r2SCAN+rVV10 predicts that a freestanding rutile-type TiO2 (P42/mnm) nanosheet with (110) faces and a thickness of 6 cation layers ((2×1) surface supercell, unpassivated, 2 Nd_Ti + 1 V_O per 38 Å², dopants in the central layers) (remark: not checked against measurements) has a ⟨ECoN⟩ of Nd of 7.05, an average bond length d_avg at the Nd site of 2.417 Å, an average Bader charge on the neodymium atoms of 2.20 e, a Nd–Nd NN distance of 3.75 Å, a shortest Nd–V_O distance of 3.24 Å and a mean bond-vector change far from the dopant atoms of 0.04 Å.